Simulation summary

corundum (Al$_2$O$_3$), Hf$_\text{Al}$–V$_\text{O}$ complex, lowest-energy configuration for each charge state / HSE06 (remark: not checked against measurements) / change in formation energy at a hydrostatic volume change of -1.5% (charge +1, Fermi level at the valence band top): 156 meV / change in formation energy at a hydrostatic volume change of +1.5% (charge +1, Fermi level at the valence band top): -159 meV / change in formation energy at -2% biaxial strain in the (001) plane (charge +1, Fermi level at the valence band top): 465 meV / change in formation energy at +2% biaxial strain in the (001) plane (charge +1, Fermi level at the valence band top): -268 meV / change in formation energy at -1% strain under uniaxial stress along [100] in the most favourable orientation (charge +1, Fermi level at the valence band top): 77 meV / change in formation energy at +1% strain under uniaxial stress along [100] in the most favourable orientation (charge +1, Fermi level at the valence band top): -51 meV
reaction Rh(cod)(Cp)* → Rh(Cp)* + cod* on Rh(111) precovered with 7.6 O per nm², 1.57 nm² cell, cod: 1,5-cyclooctadiene / harmonic transition-state theory on RPBE//rev-vdW-DF2 (remark: the layer has a lower arrangement that the search missed; the saddle has no imaginary mode on a rigid slab; the search may have missed a lower arrangement of the layer; DFT didn't follow the whole path; may be too fast, as any rise to the separated fragments isn't counted) / log10 of the reaction probability per collision from the gas (300 °C, if the layer doesn't block it): -29.9
WSi$_2$ (I4/mmm, no. 139), point defect Zr$_\text{W}$ / r2SCAN (remark: not checked against measurements; may not be converged with the cell's size) / solution energy (against bulk Zr and bulk W): 0.58 eV
amorphous Al2O3 on amorphous InGa3Zn2O8, Zn atom (bonded to 4 O at 1.88 to 2.22 Å; 2.3 Å from the defect's centre; 1.5 Å into the amorphous InGa3Zn2O8 from the interface) at interstitial H (charge +1; 0.9 Å into the amorphous InGa3Zn2O8 from the interface) in a stack / HSE06 (remark: one small model of the interface) / intrinsic-atomic-orbital (IAO) charge of Zn (ground state): 1.52 e
homogeneous gas-phase protolytic reaction between TaH$_2$Br$_3$ and H$_2$ producing TaH$_3$Br$_2$ and HBr / PBE0-D3(BJ)//ωB97X-D3(BJ) (remark: the same calculation in ωB97M-V missed its lab check on transition metals' reaction enthalpies) / reaction enthalpy at 298 K: 144.2 kJ/mol
rutile TiO$_2$ (P4$_2$/mnm, no. 136), point defect Hg$_\text{Ti}$, overall spin moment 0 μB when the defect charge is 0, 1 μB when it is -1, metastable arrangement when it is 0 / HSE06 (remark: one charge is never the lowest (negative U); depends on the cell's size) / mass-weighted displacement ΔQ between the charge states (0/-1): 1.75 amu^½ Å / largest displacement of an atom between the charge states (0/-1): 0.13 Å
the reaction AlH2(EtCp)* → AlH2* + (EtCp)* on Al-terminated NiAl(100) / harmonic transition-state theory on optB88-vdW//rev-vdW-DF2 (remark: the same calculation in rev-vdW-DF2 missed its lab check on barriers; the barrier may be far too high, as the top wasn't joined to the reactant; no saddle, as the path falls straight to the products) / log10 of the backward rate constant in s⁻¹ (300 °C, per site at unit coverages): 4.6 / log10 of the reaction probability per collision from the gas (300 °C): 0.0
bare monoclinic HfO2(-111), C atom (bonded to 3 H and N; C-N 1.45 Å; one of 9 alike) of intact adsorbed Ta(NMe2)5, coverage 0.76 per nm² / r2SCAN ΔSCF on r2SCAN+rVV10 geometries (remark: its lab check passed, but had no case like this; partly dissociated, with a bond stretched by over 18%) / core-level C 1s binding energy (from the vacuum level of the adsorbate-free surface, calibrated to one measured line): 290.80 eV
Ru$_{24}$Ta$_{36}$N$_{40}$ in the amorphous state, structure obtained by quenching the liquid / PBEsol (remark: not fully relaxed; a learned potential made the glass) / typical distance from Ru to the nearest Ru: 2.59 Å / typical distance from Ru to the nearest Ta: 2.60 Å / typical distance from Ru to the nearest N: 2.07 Å / typical distance from Ta to the nearest Ta: 2.99 Å / typical distance from Ta to the nearest N: 2.03 Å / typical distance from N to the nearest N: 2.69 Å
4H-SiC, B$_\text{Si}$–Mg$_\text{Si}$ complex, both on k sites of Si, spin moment 2 μB in charge state -1 and 1 μB in charge state -2 / HSE06 (remark: the spin is unsure; such energies were too low in their lab check) / vertical emission energy if radiative (electron capture at charge -1): 1.72 eV / vertical photoionization energy (electron release from charge -2): 2.40 eV / vertical emission energy if radiative (hole capture at charge -2): 0.74 eV / vertical photoionization energy (hole release from charge -1): 1.42 eV
(101) surface of α-cristobalite SiO$_2$ with a single-silanol density of 4.9 nm⁻², C atom (bonded to 3 C and La; one of 3 alike) of intact adsorbed La(iPrCp)3, adsorbed at an areal density of 0.61/nm² / r2SCAN on r2SCAN+rVV10 geometries / Bader charge of C (ground state): -0.14 e / range of the initial-state C 1s shifts over the like atoms (highest less lowest): 0.08 eV
single Pd adatom at an A step (with a square microfacet) of Ag(111) / transition-state theory on r2SCAN+rVV10 (remark: this method missed its lab check on barriers; only a scale, as the barrier is under 3 kT) / rate per path of hopping on the terrace (25 °C): 1.4e+11 s⁻¹ / rate per path of hopping on the terrace (100 °C): 2.4e+11 s⁻¹ / rate per path of hopping on the terrace (250 °C): 4.3e+11 s⁻¹ / rate per path of hopping on the terrace (400 °C): 6.1e+11 s⁻¹
Pca2₁ HfO$_2$ with 6.25% In on cation sites, compensated by vacancies on 1.56% of O sites, biaxially strained (+2%) (111) film, single Hf$_{30}$In$_2$O$_{63}$ SQS, coherent polarization reversal by exchange of the polar and nonpolar spacer layers / r2SCAN+rVV10 (remark: not checked against measurements; another path to the same state is lower) / switching barrier: 69.4 meV per formula unit
cubic Sc2O3 (Ia-3), Zr on Sc's site next to a vacancy of O, charge +1, on the Sc site with 6 O at 2.08 to 2.16 Å, atom: Zr with 5 O at 2.06 to 2.15 Å, part of the defect / HSE06 ΔSCF on r2SCAN geometries (remark: such values missed their lab check, which had only other elements) / core-level Zr 3d binding-energy shift (relative to Zr on Sc's site at charge +1): -1.16 eV
reaction Ru(PhEt)(chd)* → Ru(PhEt)* + chd* on Ru(10-15) precovered with 5.9 NH per nm², 1.69 nm² cell, PhEt: ethylbenzene, chd: 1,3-cyclohexadiene / RPBE//rev-vdW-DF2 (remark: a bond is so stretched that an adsorbate may be little more than its pieces; the layer rearranges into a higher form than its reference, and a lower one may exist; an adsorbate's ring lies on the surface, and has nearly left its metal; it may split as it lands; the search may have missed a lower arrangement of the layer; no saddle, as the path falls straight to the products; the reactant is unbound in this method, so this means little; the top lies below the separated reactants or products) / energy of the proposed path's top above the adsorbed reactant: -0.20 eV
amorphous gallium zinc oxide with an atomic Ga:Zn ratio of 5:1, O atom (bonded to 3 Ga; 3.76 Å from the defect) at interstitial H (charge -1; as a hydroxyl; nearest metals Ga at 2.4 Å, Ga at 2.6 Å, Zn at 2.7 Å, Ga at 3.0 Å and Ga at 3.2 Å) / HSE06 on r2SCAN geometries (remark: such values missed their lab check; a learned potential made the glass; metals trap two of the electrons; includes a lasting rearrangement of the glass) / quadrupole coupling C_Q of ¹⁷O: -5.44 MHz